Simulation summary

CoNiCu2 (Pmm2); PBE; formation enthalpy: 0.05 eV per atom
ordered Ba0.5Sr0.5Zr0.5Ti0.5O3 (No. 216); PBE; K_0: 158 GPa
CSi3 (P3m1), (11-20) surface, 6.7 Å film; PBEsol; specific surface energy: 0.79 J/m2
Hf2CoNi3Si4 (Cm), (010) surface, 5.6 Å film; r²SCAN (remark: doubtful: the cell's symmetry or starting geometry may have kept it from a lower structure); E_vac − E_F: 4.65 eV